| formula | space group | functional | result |
|---|---|---|---|
| tetragonal GaPSe₄ | P4̄2c | perturbation theory (r²SCAN) | electronic relative permittivity εel provided to AMSET 5.9 |
| tetragonal Al₂Mn₂Ca | I4/mmm | revTPSS | ρ_calc 3.66 g/cc; D(EF) 0.63 per eV per atom |
| trigonal V₃MnCl₈ | P3̄m1 | r²SCAN+U+rVV10 | cell volume per atom 21.9 Å3/atom |
| monoclinic CuAgBaSiSe₄ | Cc | r²SCAN | magnetic moment per atom 0.00 μ_B/atom |